Crystal	Space group	System	Functional	Remark	Result
VTiN	#156	(11-20) surface plane, thickness t = 5.8 Å	PBEsol	-	density of states within about 0.2 eV of the Fermi energy 0.833 states/eV per atom; spin polarization near the Fermi level 7.48 %; largest on-site spin moment 0.518 μB
Ga2AgNaSe4	#82	-	SOGGA	-	enthalpy of formation -0.56 eV/atom
Cd2Ir2AlSn3	Cm	-	r²SCAN	-	enthalpy of formation -0.25 eV/atom
In2Pd2Sc	#164	neutral antisite Sc on the In sublattice (Sc_In), supercell size: 30 atoms	r²SCAN	-	density of states within about 0.4 eV of the Fermi energy 0.371 states/eV per atom
VMgO3	#63	Al-for-vanadium substitution (Al_V), 1/8 substitution	r²SCAN+rVV10	doubtful: the cell's symmetry or starting geometry may have kept it from a lower structure	substitution energy 0.08 eV
La2GaN3	C2/c	(001) surface, 5.9 Å film	HSE06	-	surface energy σ 1.34 J m⁻²
iridium monoboride (IrB)	#63	(100) surface plane, thickness t = 10.1 Å	TASK	-	electron work function 4.60 eV
In3N2P	P1	-	PBE0	doubtful	theoretical largest energy gap near the Fermi level 0.394 eV; theoretical ε(lowest unoccupied) − ε(highest occupied) 0.394 eV
PtMn5C2	#71	-	MACE-MPA-0 (machine-learned potential)	-	maximum phonon frequency at Γ (simulation cell) 567.7 1/cm
Zn3Hg2Se2S2Te	#6	-	PET-OMAD-S (machine-learned potential)	-	enthalpy of formation -0.42 eV/atom
Au3Pd7	#12	-	MACE-MPA-0 (machine-learned potential)	-	K_0 144 GPa
AlLa6Te2	#189	(10-10) surface plane, thickness t = 7.5 Å	PBEsol	-	density of states within about 0.2 eV of the Fermi energy 1.522 states/eV per atom
Pb7S5Se2	#2	(100) surface plane, thickness t = 8.2 Å	HSE06	-	surface energy σ 0.31 J m⁻²
AlScGa3InN6	#146	neutral N monovacancy (V_N) (next to 3 Ga and 1 Sc), 24-atom supercell, referenced to the pure elements	PBEsol	-	defect formation enthalpy ΔH_f 3.30 eV
CuHfSi2	#129	(100) surface plane, thickness t = 9.1 Å	PBEsol	-	density of states within about 0.2 eV of the Fermi energy 0.506 states/eV per atom
AcCsS2	#166	(11-20) surface plane, thickness t = 11.1 Å	HSE06	-	ionization potential 4.48 eV
Zr2Cu2Ga3	P21/m	neutral Ga interstitial, 28-atom cell	HSE06	doubtful: the average over energy may be far from the value at the Fermi level itself, and can even change the other way	density of states within about 0.4 eV of the Fermi energy 0.230 states/eV per atom
TlMgKSiTe4	#23	P-for-Te substitution (P_Te), 1/16 substitution	vdW-DF-C09	doubtful: it includes the strain energy of another functional's geometry	substitution energy 1.78 eV
Ga2Au3Pd3	#189	-	PET-MAD-S 1.6 (machine-learned potential)	-	enthalpy of formation -0.38 eV/atom
LaPtAs	P-6m2	-	PET-OMat-S (machine-learned potential)	-	K_0 99 GPa
Ni2Y3Si2	#71	(010) surface plane, thickness t = 10.1 Å	LDA	-	density of states within about 0.2 eV of the Fermi energy 1.006 states/eV per atom
CrNb4ZrC6	#10	-	PBEsol+DMFT	not the ground state	long-time d-shell moment in the paramagnet (maximum over sites) 1.888 μB; highest instantaneous on-site magnetic moment of the d electrons 2.546 μB
Sn2GeSi5	#156	neutral antisite Si on the Ge sublattice (Si_Ge) (site 2 of 2), supercell size: 64 atoms	r²SCAN	-	theoretical ε(lowest unoccupied) − ε(highest occupied) 0.000 eV
CuAgF6	#148	(11-20) surface plane, thickness t = 7.9 Å	HSE06	-	ionization potential 10.22 eV